Calculated properties

Ta2WMo6 (space group C2/m), +2% [001] uniaxial strain by MACE-MPA-0 (machine-learned potential) → strain-induced change in total energy 6.180 meV/atom, uniaxial normal stress (compression negative) 6.047 GPa
Hf2NbVO8F2 (space group Cm) by HSE06+BSE → binding energy E_b of the lowest-energy direct exciton 1.677 eV, spectral position of the lowest-energy bright exciton 3.301 eV, BSE refractive index at 589 nm 1.974
NiAgCuAl (space group Pmmm), ε_biax = +3% in the (001) plane, all other strains zero by EAM (force field) (remark: doubtful: it relaxed to a cell whose proportions differ from the given one's by over 8%) → strain-induced change in total energy 20.31 meV/atom, mean biaxial stress (tension positive) 7.146 GPa
Sc4Mn4PbSi3 (space group I4mm), ferromagnetic (101) sheets with alternating magnetization by r²SCAN → magnetization M 0.0 μ_B/atom